Computed values

Formula  Case  Theory  ¹H isotropic hyperfine coupling constant [MHz]  T(¹H) (A∥ = A_iso + 2T) [MHz]  Atomic spin population (Voronoi partitioning) [electrons]
monoclinic HfO2  Sc–H complex (Sc_Hf–H_i), charge +1, spin 1/2, about C1 symmetry, nucleus: H with 1 O at 0.98 Å and 1 Sc at 2.27 Å, part of the defect, 2.67 Å from the atom with the most spin  r2SCAN on HSE06 geometries  0.18  2.45  -0.001